DFT results

Mg₃ZnO₄ (magnesium zinc oxide) (P2/m), gallium at the zinc position, 1/4 substitution
functional: DFT (r2SCAN)
energy of substitution: 1.87 eV

zeta-Fe2N-type CW₂, chlorine at the carbon position, 1/8 substitution
functional: MACE-MPA-0 (machine-learned potential)
energy of substitution: 4.63 eV

Cd2SeTe (R3m), S substituting for Se, 1 in 7
functional: DFT (PBEsol)
energy of substitution: 0.00 eV

kesterite Cu₂S₄SnZn, cadmium at the zinc position, 1/4 substitution
functional: vdW-DF2
remark: doubtful: it includes the strain energy of another functional's geometry
energy of substitution: 0.60 eV

TaW₂MoN₄ (tantalum tungsten molybdenum nitride) (P-3m1), niobium at the tantalum position, 1/4 substitution
functional: rVV10
remark: doubtful: it includes the strain energy of another functional's geometry
energy of substitution: -0.05 eV

GeSb2Te4 (R-3m), Bi substituting for Ge, 1 in 4
functional: DFT (r2SCAN)
energy of substitution: -0.54 eV

Si2CGe (R3m), P substituting for C, 1 in 7
functional: AM05
remark: doubtful: it includes the strain energy of another functional's geometry
energy of substitution: -0.87 eV

ZrTi₂N₃ (zirconium titanium nitride) (P-3m1), iron at the titanium position, 1/8 substitution
functional: PET-OMat-S (machine-learned potential)
energy of substitution: 3.82 eV

NiSbS (P213), Fe substituting for Ni, 1 in 8
functional: DFT (PBE)
remark: doubtful
energy of substitution: 0.30 eV

InGaO₃ (indium gallium oxide) (R32), molybdenum at the indium position, 1/8 substitution
functional: DFT (PBEsol)
energy of substitution: 0.91 eV

SrZn₂Sb₂ (strontium zinc antimonide) (P-3m1), selenium at the antimony position, 1/12 substitution
functional: DFT (PBEsol)
energy of substitution: -0.57 eV

AsGa₆Sb₅ (Cm), aluminum at the gallium position (site 6 of 6), 1/18 substitution
functional: PET-OMat-S (machine-learned potential)
energy of substitution: 0.00 eV

rock-salt SrTe (Fm-3m), zinc at the strontium position, 1/16 substitution
functional: DFT (r2SCAN)
energy of substitution: 4.20 eV

SnO₂ (tin oxide) (Cmmm), gallium at the tin position (site 2 of 2), -2.4% biaxial strain in the (110) plane, 1/8 doping
functional: DFT (r2SCAN)
remark: doubtful: it includes the strain energy of another functional's geometry
energy of substitution: 2.01 eV

3R-S₂W (R3m), chlorine at the sulfur position (site 1 of 2), 1/32 substitution
functional: PET-OMat-S+D3(BJ) (machine-learned potential)
energy of substitution: 0.71 eV

CrTaO₄ (chromium tantalum oxide) (Cmmm), tin at the tantalum position, -3% biaxial strain in the (001) plane ({001} in the parent tetragonal cell), 1/4 doping
functional: DFT (PBE)
energy of substitution: 4.37 eV